First-principles data

formula & symmetry & system & theory & remark & result & lab value \\
\hline
InSb₃Te₆ & R3m & - & DFT (r2SCAN) & doubtful & density of states within about 0.2 eV of the Fermi energy 0.057 states/eV per atom & - \\
tetragonal O₃RuSr & I4/mcm & - & DFT (LDA) & - & density of states within about 0.2 eV of the Fermi energy 0.671 states/eV per atom; DOS spin polarization near E_F -12.65 %; maximum local spin moment 0.761 Bohr magnetons & O3RuSr (perovskite, Pnma): ordered moment = 1.4 μB (for Ru, neutron diffraction) \\
CoNi₂Cu₃ intermetallic & Pmmm & under uniaxial strain of -3% in the [010] direction & DFT (LDA) & - & density of states within about 0.2 eV of the Fermi energy 0.847 states/eV per atom; DOS spin polarization near E_F -56.95 %; maximum local spin moment 1.661 Bohr magnetons & - \\
strontium tantalum oxide SrTaO₃ & Pm3̄m & in the BaTaO₃ lattice & optB88-vdW & - & density of states within about 0.2 eV of the Fermi energy 0.249 states/eV per atom; shear modulus (VRH average) 79.88 GPa; E_VRH 204.0 GPa; elastic constant C11 313.1 GPa; elastic constant C12 72.11 GPa; elastic constant C44 60.33 GPa & - \\
molybdenum rhenium sulfide MoReS₆ & P4/m & at p = 4 GPa & RPBE+SOC & - & density of states within about 0.2 eV of the Fermi energy 0.344 states/eV per atom & - \\
Ag & - & - & DFT-PBEsol & - & density of states within about 0.2 eV of the Fermi energy 0.262 states/eV per atom; average v_F 14.20 10⁵ m/s; shear modulus (VRH average) 36.13 GPa; E_VRH 98.45 GPa; elastic constant C11 145.0 GPa; elastic constant C12 106.5 GPa & shear modulus = 29 GPa (polycrystal, cast block, average over directions, torsion), Young's modulus = 75 GPa (fcc), C11 = 124 GPa (fcc, 298 K), C12 = 93.4 GPa (single crystal, 293 K) \\
manganese gallium aluminum germanide Mn₂GaAl₂Ge & P4mm & -1.6% equibiaxial strain in (001) & DFT-PBE & - & density of states within about 0.2 eV of the Fermi energy 0.281 states/eV per atom; DOS spin polarization near E_F -3.08 %; maximum local spin moment 2.007 Bohr magnetons; average in-plane stress (tensile positive) -4.158 GPa & - \\
Ni2Ge & P63/mmc & - & DFT-PBE & - & density of states within about 0.2 eV of the Fermi energy 0.633 states/eV per atom & - \\